First-principles data

Calculations on layered hexagonal GaN co-doped with 16.7 cat% Zn and 16.7 cat% Si, held flat (epitaxially strained to the (0001) plane of the wurtzite phase at 0% biaxial strain, single Ga₃₂Zn₈Si₈N₄₈ SQS) with r2SCAN (remark: not checked against measurements) yield a film energy relative to the wurtzite-type film of 553.3 meV per formula unit.
With PBEsol on HSE06 geometries, we obtain for a complex of magnesium incorporated on the silicon sublattice and an oxygen interstitial defect in β-silicon nitride (P6₃/m) (charge -1, spin 1/2, about Cs symmetry, nucleus: Mg with 4 N at 1.91 to 2.22 Å and 1 O at 2.25 Å, part of the defect, 2.25 Å from the atom with the most spin) (remark: the isotropic part lacks core polarization) a ²⁵Mg isotropic hyperfine coupling constant of 1.33 MHz and an axial component b of the ²⁵Mg hyperfine tensor (A_∥ = A_iso + 2b) of -0.30 MHz.